Simulation summary

formula  symmetry  case  theory  result
Ti3NiTe6  R-3  -  DFT-HSE06  V/N 24 Å^3/atom
PbCd4Se5  Imm2  -4.5% uniaxial strain along [001]  DFT-PBEsol  conduction-band effective mass 0.55 m₀